When an O atom (bonded to 3 In; to 4 In without the defect; 2.96 Å from the defect) at interstitial H (charge -1; as H on metal; nearest metals In at 1.7 Å, In at 2.1 Å, Zn at 2.5 Å, In at 3.2 Å and In at 3.4 Å) in amorphous multicomponent oxide with In, Ga and Zn cations in a mole ratio of 2:1:1 is calculated with LAK on r2SCAN geometries (remark: such values missed their lab check; a learned potential made the glass; usually not the lowest form at this charge; includes a lasting rearrangement of the glass), the ¹⁷O QCC (C_Q) is 5.53 MHz.
We ran r2SCAN with HSE06 band edges + a polaron self-interaction correction on Al_Pb in Pb2ZrTiO6 [R3m] (Wyckoff site 3a, coordination number 9 with O ligands, mean distance 2.77 Å, optimal growth conditions for this dopant, elemental-referenced chemical potentials -4.53 eV (Al) and 0 eV (Pb)) (remark: not checked against measurements) and found that its E_f(q = 0, E_F = E_VBM) is 3.48 eV.
We ran HSE06 on r2SCAN+rVV10 geometries on the 8-formula-unit BaTiO3 perovskite supercell with 5 Sn substituted for Ti (single SQS, relaxed to zero stress) (remark: not checked against measurements) and found that its excess energy over a mechanical mixture of 0.375 perovskite BaTiO3 and 0.625 perovskite BaSnO3 is -0.3 meV per formula unit.
We ran DFT-r2SCAN on an H at an O vacancy site in amorphous In W oxide with In and W in the atomic ratio 14:1 (q = +1, d(H–In) = 1.75 Å, 1.97 Å, d_min(H···O) = 2.23 Å) (remark: a learned potential made the glass; this method's wavenumbers just missed their lab check) and found that its highest harmonic vibrational frequency of H is 1829 cm⁻¹ and its Q_B(H) is -0.40 e.
When tricarbonyl(1,3-cyclohexadiene)ruthenium adsorbed on bare Cu2O(111) (undissociated, 0.81 molecules/nm²) is calculated with rev-vdW-DF2//r2SCAN+rVV10 (remark: not checked against measurements; a bond of the surface opens), the adsorption energy (negative if bound) is -1.30 eV.
When a Zn atom (bonded to 4 O; 3.81 Å from the defect) at interstitial H (charge -1; as a hydroxyl; nearest metals Zn at 2.6 Å, In at 2.7 Å, In at 2.8 Å, In at 3.0 Å and Ga at 3.2 Å) in amorphous multicomponent oxide with In, Ga and Zn cations in a mole ratio of 2:2:1 is calculated with HSE06 on r2SCAN geometries (remark: such values missed their lab check; a learned potential made the glass; metals trap two of the electrons, and in HSE06 such forms are almost never as stable as charge +1; includes a lasting rearrangement of the glass; the sign means little, as η is near 1), the C_Q(⁶⁷Zn) is 10.3 MHz.
When the gas-phase ion-pair formation e⁻ + Rh(MeCp)(CO)2 → Rh(MeCp)(CO)⁻ + CO⁺ + e⁻ is calculated with r2SCAN-D4//ωB97X-D3(BJ) (remark: not checked against measurements), the 0 K thermochemical limit for the reaction is 14.85 eV.
When a stack of α-In2Se3 (fourfold side down), α-In2Se3 (fourfold side up) and α-In2Se3 (fourfold side down) (bottom to top) in AbBcA CbAaC BcCaB stacking (stacking written from the bottom layer up, anion sites capitalized) is calculated with HSE06-D3(BJ) on r2SCAN+rVV10 geometries (remark: not checked against measurements), the change in electrostatic potential from the bottom vacuum to the top vacuum is -1413.8 mV and the vertical 2D polarization (up is positive) is -12.518 pC/m.
We ran DFT-r2SCAN on an In atom (with a share of the trapped electrons; neighbours O at 2.16, 2.18, 2.25 and 2.38 Å; nearest metal Zn at 2.70 Å; 5.1 Å from the defect) at interstitial H (charge -1; as a hydroxyl; nearest metals In at 2.4 Å, In at 2.5 Å, Ga at 2.9 Å, Ga at 2.9 Å and In at 3.1 Å) in amorphous multicomponent oxide with In, Ga and Zn cations in a mole ratio of 4:2:3 (remark: such values missed their lab check, which had only other elements; a learned potential made the glass; it may ionize in a larger cell; metals trap two of the electrons, and in HSE06 such forms are almost never as stable as charge +1; includes a lasting rearrangement of the glass) and found that its quadrupole coupling constant C_Q of ¹¹⁵In is -196 MHz and its η (EFG) is 0.24.
We ran r2SCAN-D4//PBE0-D3(BJ) on the gas-phase reaction Pt(CO)3(NH3) → Pt(CO)3 + NH3 (remark: not checked against measurements) and found that its enthalpy of bond dissociation at 298 K is 25.5 kJ/mol.
We ran r2SCAN+rVV10 with HSE06 band edges on As_W in 2H-WSe2 [P63/mmc] (remark: this method missed its lab check) and found that its acceptor ionization energy (−/0) is 0.57 eV and its (−/0) charge transition level below the CBM is 0.93 eV.
We ran DFT (LDA) on Ca-Hf co-doped wurtzite AlN with 8.33% Ca and 8.33% Hf on the cation sites ((0001) film, biaxial strain ε = +3%, one quasi-random cation arrangement in an Al40Ca4Hf4N48 cell) (remark: not checked against measurements) and found that its static dielectric tensor component ε_11 = ε_22 at constant strain (3 ∥ c) is 9.61 and its static dielectric constant along c at fixed strain is 12.86.
When a Si atom (bonded to 2 F, and to O of the surface) of intact adsorbed SiF2 on amorphous Al2O3 with 7.2 OH per nm² (coverage 0.90 per nm²) is calculated with PBEsol ΔSCF on r2SCAN+rVV10 geometries (remark: its lab check passed, but had no case like this; one small patch, and a learned potential made the glass; the surface is metastable, as it has a lower form; a bond of the surface opens), the BE(Si 2p3/2) relative to E_vac of the surface prior to adsorption (single-line experimental calibration) is 107.07 eV.
When the aqueous ligand substitution [Sn(OH)4(H2O)2] + NH2OH → [Sn(NH2OH)(OH)4(H2O)] + H2O (ligand, in any protonation state: hydroxylamine) is calculated with DLPNO-CCSD(T)/CBS//B3LYP-D4 plus ωB97M-V/SMD solvation with no outer waters (remark: not checked against measurements, and ωB97M-V/SMD's mean absolute error on binding constants is 8.1 log units), the base-10 logarithm of the equilibrium constant at 25 °C is 3.5.
When the reaction acac* → CH3C(O)CHC(CH2)O* + H* on Si-terminated PtSi(011) (axes b < a < c) (acac: acetylacetonate) is calculated with optB88-vdW//rev-vdW-DF2 (remark: not checked against measurements), the reaction energy E_rxn, non-interacting separate adsorbates is -0.57 eV.
When the (22-43) twin boundary in WC-type WC is calculated with DFT-r2SCAN (remark: not checked against measurements), the ideal work of separation referenced to relaxed pristine surfaces is 4.44 J/m^2 and the Griffith work of fracture of the perfect crystal on the boundary planes is 8.71 J/m^2.
When gaseous SiEtF3 is calculated with PBE0-D3(BJ), the permanent dipole moment is 2.58 D, the HOMO energy level is -9.52 eV, the calculated frontier orbital energy gap is 9.19 eV, the ZPE is 197.6 kJ/mol, the S° at T = 298 K is 353 J/(mol K) and the calculated harmonic wavenumber of the strongest IR absorption band is 883 cm⁻¹.
When gaseous SiF3(OiPr) (name: trifluoro(isopropoxy)silane) is calculated with ωB97M-V//ωB97X-D3(BJ), the O 2p weight in the hole orbital created by vertical ionization is 50 %, the C 2p weight in the hole orbital created by vertical ionization is 32 %, the H 1s weight in the hole orbital created by vertical ionization is 10 % and the r.m.s. radius of the orbital that loses an electron on vertical ionisation is 1.6 Å.
We ran RPBE-D3(0) on r2SCAN+rVV10 geometries on H2O/porous graphene (one molecule, free-standing sheet, fused two-ring C10 unit removed, 8 rim atoms with one H each) (remark: r2SCAN+rVV10 missed its lab check on the few such cases measured) and found that its adsorption energy at the physisorption minimum (negative for binding) is -0.330 eV.
When the RuSi(111) surface [Pm-3m] (slab thickness 16.8 Å, surface cell 1×1, ions relaxed, plane spacing d = 0.84 Å at the cut, as-cut terminations Ru and Si) is calculated with DFT-r2SCAN, the E_vac − E_F (on the side cut with Ru outermost) is 4.39 eV and the E_vac − E_F (on the side cut with Si outermost) is 5.04 eV.
When gaseous Mg(SiH3)Cl (name: chloro(silyl)magnesium) is calculated with ωB97M-V//ωB97X-D3(BJ), the change in cation energy upon geometry optimization from the neutral structure is -0.66 eV and the negative-ion energy change on relaxing from the neutral's geometry is -0.60 eV.
We ran LAK with a full core hole on r2SCAN geometries on an O atom (neighbours Zn at 1.91 Å (which has 4 O), Zn at 1.92 Å (5 O), In at 2.14 Å (6 O)) in amorphous multicomponent oxide with In, Ga and Zn cations in a mole ratio of 1:1:2 (melt-quench model no. 4, without defects, 1 eV smearing, energy calibration from the experimental ZnO peak position) (remark: such values missed their lab check; a learned potential made the glass) and found that its E_onset (O K-edge, σ = 0.25 Mb) is 531.33 eV, its centre of gravity of the oxygen K-edge X-ray absorption spectrum over 528–548 eV is 538.38 eV, its 1st peak energy in O K-XANES (of 2 peaks) is 533.1 eV and its absorption peak position E_peak at the O K edge (peak 2 of 2) is 539.7 eV.
We ran DFT-r2SCAN on Mn_i diffusion in monoclinic HfO2 (path: the lowest for long-range travel within one plane, charge +3) (remark: a rival form or path lies close; the supercell may bias an open shell's anisotropy; not checked against measurements) and found that its lowest principal value of the migration dipole tensor, P_saddle − ⟨P_ground⟩ with the ground state averaged over its orientations (positive when it dilates the lattice) is 7.2 eV, its ΔP_2 (ΔP_1 ≤ ΔP_2 ≤ ΔP_3), principal values of the saddle-point elastic dipole minus the orientation-averaged ground-state dipole, positive = expansive is 18.9 eV and its largest principal value of the saddle-point elastic dipole tensor relative to the orientationally averaged ground-state dipole tensor (positive for lattice expansion) is 31.3 eV.
We ran r2SCAN-D4//ωB97X-D3(BJ) on the gas-phase dissociative electron attachment e⁻ + Ir(hfac)(CO) → Ir(CO)⁻ + hfac (hfac: hexafluoroacetylacetonato) (remark: not checked against measurements) and found that its 0 K thermochemical limit for the reaction is 2.62 eV.